{"compound": "BaAl₄ intermetallic", "space_group": "I4/mmm", "method": "GGA-PBEsol", "remark": "without LO-TO splitting", "top zone-centre optical mode [cm^-1]": 339}
{"compound": "ZrVSe₄ (zirconium vanadium selenide)", "space_group": "Pc", "method": "GGA-PBEsol", "minimum first-shell coordination distance d_min of Se [Å]": 2.402, "largest Se–ligand distance in the first coordination shell [Å]": 2.753}
{"compound": "In2Ga2NAs3", "space_group": "Pm", "system": "+0.5% biaxial strain in the (100) plane", "method": "GGA-PBE", "strain energy [meV per atom]": 0.455, "avg. in-plane stress (+ = tension) [GPa]": 0.636}
{"compound": "In2Al2As3P", "space_group": "Pm", "method": "PET-MAD-S 1.6 (machine-learned potential)", "Hill-averaged shear modulus GH [GPa]": 34.25, "aggregate Young's modulus Y (VRH) [GPa]": 87.03, "VRH Poisson's ratio": 0.271, "Vickers hardness predicted by an empirical model [GPa]": 5.172, "aggregate compressional wave velocity VP [km/s]": 4.911, "polycrystalline transverse sound velocity [km/s]": 2.755}
{"compound": "Zr₂WTaSi₄ (zirconium tungsten tantalum silicide)", "space_group": "Pm", "method": "DFT-LDA", "near-Fermi-level density of states (DOS, window half-width ≈ 0.2 eV) [states/eV per atom]": 0.593}
{"compound": "tellurium", "space_group": "Pm3̄m", "system": "+2% equibiaxial strain in (001)", "method": "GGA-PBE", "remark": "doubtful", "strain energy [meV per atom]": 8.209}
{"compound": "PtNiGeSi", "space_group": "Pmn21", "system": "+2.4% biaxial strain in the (100) plane, other dimensions held", "method": "GGA-PBE", "strain energy [meV per atom]": 15.84, "avg. in-plane stress (+ = tension) [GPa]": 6.921}
{"compound": "Y2HfTiO7", "space_group": "C2/m", "system": "C2/m order with 0% unlike pairs", "method": "MACE-MPA-0 (machine-learned potential)", "E_f [eV per atom]": -3.58}
{"compound": "nevskite (bismuth monoselenide)", "system": "-1.6% equibiaxial strain in (0001)", "method": "PBE+D3(BJ)", "remark": "doubtful", "εzz (z normal to the (0001) plane) [%]": 1.901}
{"compound": "A15 Ta₃Sn", "method": "GGA-PBEsol", "volumetric mass density [g/cc]": 15.08, "mean nearest-neighbour distance [Å]": 2.709, "lattice parameter a [Å]": 5.262, "⟨dNN⟩ (Sn site, 12-fold coordination) [Å]": 2.942, "experiment": "a = 5.277 Å (A15, low state of order)"}
{"compound": "zinc tin trioxide", "space_group": "C2/m", "system": "+1.6% equibiaxial strain in (100)", "method": "PET-OMat-S (machine-learned potential)", "strain energy [meV per atom]": 3.410, "avg. in-plane stress (+ = tension) [GPa]": 2.657}
{"compound": "ordered GaAs₀.₇₅Sb₀.₂₅", "space_group": "Pmm2", "method": "HSE06 hybrid DFT", "calculated minimum direct energy gap [eV]": 0.969, "experiment": "GaAs0.75Sb0.25 (alloy, F-43m): band gap = 1.08 eV (film, 300 K, photoemission)"}
{"compound": "In₃NPAs", "space_group": "P3m1", "method": "GGA-PBE", "E_f [eV per atom]": 0.04}
{"compound": "ordered Mg₀.₂Zn₀.₈S₀.₆Se₀.₄", "space_group": "R3m", "method": "GGA-PBE", "E_f [eV per atom]": -0.87}
{"compound": "GST-124", "system": "two-dimensional structure", "method": "r2SCAN meta-GGA", "remark": "doubtful", "effective mass of electrons [m_e]": 0.11}
{"compound": "LiH₂OCl", "space_group": "Cmcm", "system": "+1.5% equibiaxial strain in (100)", "method": "r2SCAN meta-GGA", "remark": "doubtful", "reciprocal of the direction-averaged inverse hole effective mass [m_e]": 1.745}
{"compound": "Ga2AsSb", "space_group": "Pmc21", "system": "+2% uniaxial strain along [100]", "method": "GGA-PBE", "largest As–ligand distance in the first coordination shell [Å]": 2.551, "⟨ε⊥⟩ [%]": -0.444}
{"compound": "elemental silicon-III", "method": "GGA-PBE", "ΔE relative to the 2H diamond structure [meV per atom]": 146.3}
{"compound": "fluorite-type barium dichloride", "system": "uniaxial strain ε = +1.5% along [001]", "method": "GGA-PBEsol", "remark": "without LO-TO splitting", "top zone-centre optical mode [cm^-1]": 165}
{"compound": "Cs₂Al₂SO₃", "space_group": "R3̄m", "system": "+0.75% equibiaxial strain in (0001)", "method": "HSE06@PBE", "calculated minimum direct energy gap [eV]": 4.655}
{"compound": "TaCrC₂ (tantalum chromium carbide)", "space_group": "R3̄m", "method": "GGA-PBEsol", "elastic constant C12 [GPa]": 180.3, "elastic constant C13 [GPa]": 176.6, "elastic constant C33 [GPa]": 510.8, "elastic constant C44 [GPa]": 232.9, "maximum local spin moment [μ_B]": 1.483}
{"compound": "CdSn3O4", "space_group": "P4mm", "method": "DFT-LDA", "volume [Å3/atom]": 16.1}
{"compound": "aluminum orthotantalate", "space_group": "Cmmm", "method": "GGA-PBE", "remark": "without LO-TO splitting", "top zone-centre optical mode [cm^-1]": 821}
{"compound": "ScCu₂InO₄ (scandium copper indium oxide)", "space_group": "C2/m", "method": "AM05", "effective mass of electrons [m_e]": 0.48}
{"compound": "Ti₃NbSi₈ (titanium niobium silicide)", "space_group": "Amm2", "method": "BLYP", "near-Fermi-level density of states (DOS, window half-width ≈ 0.4 eV) [states/eV per atom]": 0.393}
{"compound": "In₆PAs₅", "space_group": "Cm", "system": "-4.5% equibiaxial strain in (100)", "method": "r2SCAN meta-GGA", "calculated bandgap [eV]": 0.24}
{"compound": "TaVCN", "space_group": "R3m", "method": "DFT-LDA", "calculated bandgap [eV]": 0.00}
{"compound": "ordered W₀.₂₅Mo₀.₇₅Te₂", "space_group": "Imm2", "system": "-1% equibiaxial strain in (010)", "method": "rev-vdW-DF2", "remark": "doubtful", "strain energy [meV per atom]": 2.523}
{"compound": "CsCl-type TaMo", "method": "EAM (force field)", "Hill-averaged shear modulus GH [GPa]": 86.68, "aggregate Young's modulus Y (VRH) [GPa]": 229.6, "elastic constant C11 [GPa]": 312.4, "elastic constant C12 [GPa]": 170.2, "elastic constant C44 [GPa]": 98.97, "VRH Poisson's ratio": 0.324}
{"compound": "LaScB2S6", "space_group": "R-3", "method": "PET-OMat-S+D3(BJ) (machine-learned potential)", "bulk modulus B [GPa]": 67}
{"compound": "nickel trialuminide", "space_group": "R3̄m", "system": "uniaxial [0001] strain of +1.5%, laterally clamped", "method": "EAM (force field)", "remark": "doubtful: it relaxed to a cell whose proportions differ from the given one's by over 8%", "strain energy [meV per atom]": 1.760, "stress along the uniaxial loading direction (positive for tension) [GPa]": 2.530}
{"compound": "ordered TiVSi₁.₅Ge₀.₅", "space_group": "Pm", "system": "uniaxial strain ε = -1.2% along [100]", "method": "r2SCAN meta-GGA", "volume [Å3/atom]": 14.1}